Calculations on the CH₃N(C)CH₂CH₂N(CH)CH₃* fragmentation step giving CH₃N(C)CH₂CH₂NCH₃* + CH* on a NiAl(110) slab with an Al/Ni mixed termination with rev-vdW-DF2 (remark: this method missed its lab check) yield an activation barrier relative to the adsorbed reactant of 0.72 eV.
Calculations on the aqueous cleavage of the B-N bond of B(OH)2-NHBH2 (a cluster model of boron nitride) by HF (3 additional explicit water molecules, 1 M etchant, associative mechanism) with DLPNO-CCSD(T)/CBS//B3LYP-D4 plus ωB97M-V/SMD solvation (remark: this method missed its lab check; the change with temperature is unreliable) yield a base-10 logarithm of the per-bond Eyring rate in s⁻¹ at 80 °C and an etchant concentration of 1 mol L⁻¹ of 0.5.
With DFT-HSE06, we obtain for C replacing Mo in 2H-MoSe₂ [P6₃/mmc, hexagonal] a q_max (stable charge states) of 1 e.
With DFT-r2SCAN, we obtain for InP [F4̄3m, cubic] ((111)[112̄] shear at a constant hydrostatic pressure of 8 GPa, other stress components relaxed, stress and strain relative to the hydrostatic state) a ΔH_strain at 1.4% shear strain of 0.3 meV per atom, a ΔH_strain at 3.5% shear strain of 2.1 meV per atom, a ΔH_strain at 7% shear strain of 8.0 meV per atom, a ΔH_strain at 10.5% shear strain of 17.0 meV per atom, a ΔH_strain at 14% shear strain of 28.7 meV per atom and a ΔH_strain at 17.5% shear strain of 42.2 meV per atom.
Calculations on trivalent Ge center back-bonded to two Ge atoms and one O atom near the Ge(001)/GeO₂ interface (0.9 Å into the Ge from interface 1, total charge 0, reaction: Ge-H → H in one of that atom's back bonds) with RPBE (remark: one path at one site in one model; not checked against measurements) yield a forward energy barrier of 1.10 eV, a barrier height for the reverse reaction of 0.53 eV and an energy difference between final and initial states, E_f − E_i of 0.56 eV.
Calculations on H atom transfer from adsorbed CH₂CCHCHCHCHCHCH to the Al-terminated θ-CuAl₂(001) surface, leaving CHCHCHCHCHCHCCH* with optB88-vdW//rev-vdW-DF2 (remark: the same calculation in rev-vdW-DF2 missed its lab check) yield an activation barrier relative to the adsorbed reactant of 1.81 eV.
With DFT (LDA), we obtain for Sc-doped zinc-blende GaN (25% of cations replaced) (no applied stress, one SQS realization with cell contents Ga₃₆Sc₁₂N₄₈) (remark: not checked against measurements) an energy referenced to the wurtzite polymorph of 32.8 meV per formula unit.
Calculations on the reaction [C5HF6O2]* + MoCl5 → Cl* + [C5HF6O2]MoCl4 at a full inhibitor layer of hexafluoroacetylacetone (enol) (bound by Hhfac + NH2* → C5HO2F6* + NH3; 1.7 per nm²) on non-crystalline Si₃N₄ with 4.3 surface NH₂ and 4.3 surface NH per square nanometer (in-plane cell area 1.16 nm², pressure of the gas 10 Pa) with transition-state theory on HSE06-D3(BJ)//r²SCAN+rVV10 (remark: not checked against measurements; a higher saddle may lie on the way; its edge-sharing tetrahedra may be unusually reactive; its electronic state is in doubt; one patch of a glass that a learned potential made; the slab has a lower form; with estimated vibrations) yield a log10 of the surface reaction rate constant relative to the adsorbed state, k in s⁻¹, T = 400 °C of -6.1.
With DFT (LDA), we obtain for polar orthorhombic (Pca21) HfO2 with Be on 3.12% of the cation sites and compensating vacancies on 1.56% of the O sites ((111) film at 0% biaxial strain, one quasi-random Hf31BeO63 cell, single domain, axis 1 the long one and 3 along the polarization as counted from fluorite) (remark: not checked against measurements) an elastic stiffness constant C44 of 91 GPa, an elastic stiffness constant C55 of 93 GPa and an elastic stiffness constant C66 of 131 GPa.
Calculations on the gas-phase reaction BiF → Bi + F with ωB97M(2)//PBE0-D3(BJ) (remark: not checked against measurements; spin-orbit coupling is treated only roughly) yield a DH_298 (bond dissociation enthalpy) of 375.7 kJ/mol.
With rev-vdW-DF2, we obtain for the reaction MoCl4* + Al* → MoCl3* + AlCl* on Mo(111) (remark: this method puts whole depositions too far uphill) a Δ_rE for separately adsorbed species of -1.75 eV.
Calculations on a Ga atom (bonded to 5 O; 2.97 Å from the defect) at interstitial H (charge +1; as a hydroxyl; nearest metals In at 2.5 Å, Zn at 2.5 Å, Zn at 2.5 Å, Ga at 2.7 Å and Ga at 3.0 Å) in amorphous oxide with a metal composition of In:Ga:Zn = 3:1:2 with DFT-r2SCAN (remark: such values missed their lab check; a learned potential made the glass; the sign means little, as η is near 1) yield a nuclear quadrupole coupling constant C_Q of ⁷¹Ga of 9.1 MHz and a η (EFG) of 0.92.
With rev-vdW-DF2//r²SCAN+rVV10, we obtain for the reaction O-H* + SiMe3(NHSiMe3) → O-SiMe3* + SiMe3(NH2) (SiMe3(NHSiMe3) = hexamethyldisilazane) on amorphous SiO2 with 4.1 OH per nm² (1.45 nm² cell) (remark: not checked against measurements; one patch of a glass that a learned potential made; the reference surface relaxed to a lower form; the slab has a lower form) a ΔE_r for forming the adsorbed products from the non-interacting reactants of -1.32 eV, an overall energy change of reaction from isolated reactants to isolated products of -0.74 eV and an energy of desorption of the volatile product of 0.59 eV.
Calculations on gaseous ClCN (name: cyanogen chloride) with ωB97M-V//ωB97X-D3(BJ) yield a vertical ionisation energy (VIE) of 12.32 eV, an adiabatic ionization energy of 12.10 eV and an adiabatic electron affinity (EA_a) of 0.95 eV.
With scalar-relativistic r²SCAN, we obtain for a pair of neutral Ni and Rb atoms in vacuum (lowest potential curve found, separated-atom asymptote set to zero) (remark: not checked against measurements) a V(r = 1.2 Å) of 39.93 eV, a V(r = 1.3 Å) of 24.52 eV, a V(r = 1.4 Å) of 14.77 eV, a V(r = 1.5 Å) of 8.664 eV, a V(r = 1.6 Å) of 4.903 eV and a V(r = 1.8 Å) of 1.320 eV.
With transition-state theory on optB88-vdW//r²SCAN+rVV10, we obtain for HfCl4 adsorbed on a full inhibitor layer of 3-hexyne (bound by hexyne → C6H9* + ½ H2; 3.0 per nm²) on bare platinum(111) (in-plane cell area 1.67 nm², pressure of the gas 10 Pa) (remark: not checked against measurements; with estimated vibrations) a log10 of the fractional coverage of physisorbed or chemisorbed intact molecules in equilibrium with the gas at 250 °C, not counting reactions of -7.4.
With optB88-vdW//rev-vdW-DF2, we obtain for the reaction MoF* → Mo* + F* on Si-terminated hexagonal MoSi2(10-11) (remark: the same calculation in rev-vdW-DF2 missed its lab check; the saddle has no imaginary mode on a rigid slab; an earlier saddle may be higher) an activation barrier relative to the adsorbed reactant of 1.03 eV.
With DFT-HSE06, we obtain for Ti replacing Ge in rutile GeO₂ [P4₂/mnm, tetragonal] (lowest formation energy configuration for each q) (remark: not checked against measurements) a V_rel (q = 0) of 3.3 Å3, a dE_f/dε for biaxial strain in the (001) plane, tension positive, q = 0 of -54 meV/% and a strain coefficient of the formation energy for uniaxial stress along [100], tension positive, charge state q = 0 of -15 meV/%.
With HSE06 on r²SCAN+rVV10 geometries, we obtain for Zn-Si co-doped wurtzite Al₀.₇₅Sc₀.₂₅N with 8.33% Zn and 8.33% Si on the cation sites (no applied stress, one SQS realization with cell contents Al₂₈Sc₁₂Si₄Zn₄N₄₈) (remark: this method missed its lab check) a theoretical energy gap (counting any defect levels) of 3.78 eV.
With harmonic transition-state theory on r²SCAN+rVV10//rev-vdW-DF2, we obtain for conversion of the ring species cyclo[CCHCHCHCH]* to cyclo[CCCHCHCH]* with release of H* onto Al/Sc-terminated Al₃Sc(111) (remark: the same calculation in rev-vdW-DF2 missed its lab check on barriers) a log10 of the rate constant of the forward reaction in s⁻¹ at 200 °C of 0.5, a log10 of the rate constant of the forward reaction in s⁻¹ at 300 °C of 2.7, a log10 of the rate constant of the forward reaction in s⁻¹ at 400 °C of 4.2 and a log10(k_rev/s⁻¹) at 300 °C, per site at unit coverages of 0.6.
Calculations on the asymmetric 52.2° grain boundary (5 -11 3)/(-5 -9 7) (Σ31) in fcc Cu with DFT-PBEsol (remark: not checked against measurements) yield an E_GB of 0.83 J/m^2.
Calculations on the (120) twin boundary in monoclinic ZrO2 with DFT-r2SCAN (remark: from thin grains and few k-points, so it can be tenths of an eV off) yield a highest occupied level minus bulk valence band maximum of 0.07 eV and a lowest unoccupied state relative to the bulk CB minimum of 0.10 eV.
With r²SCAN+rVV10, we obtain for a 2-atom rhodium cluster supported on monolayer SnS₂ in the 1T phase (remark: this method missed its lab check; reactions weren't searched for, so a lower one may exist) an energy of the surface-bond-breaking configuration relative to the lowest-energy intact configuration of -2.47 eV.
Calculations on an ordered monolayer of the thiol C8H18S (R-SH → RS* + H*, R = octyl, H* on a surface anion) on bare GaN(10-10) (3.04 molecules per nm², 1 per cell) with r²SCAN+rVV10 on rev-vdW-DF2 geometries (remark: this kind of calculation missed its lab check; such changes were mostly too negative) yield a ΔΦ (vacuum level shift, no band bending) of -0.17 eV.